Computed values

compound & symmetry & case & method & calculated largest eigenvalue gap in the neighborhood of the Fermi level [eV] & calculated highest occupied to lowest unoccupied eigenvalue gap [eV] \\
\hline
RuP$_{3}$ & P$\bar{1}$ & Te on the P site (site 4 of 6), 1 in 36 & r²SCAN & 1.072 & 0.000 \\
La2ZrO5 & Cmcm & - & HSE & 5.093 & 5.093 \\
In$_{2}$Al$_{5}$As$_{6}$Sb & Cm & - & HSE & 0.364 & 0.364 \\
Si7C2Ge5 & C2 & neutral C-on-Ge antisite (site 3 of 3), 56-atom cell & HSE & 1.040 & 1.040 \\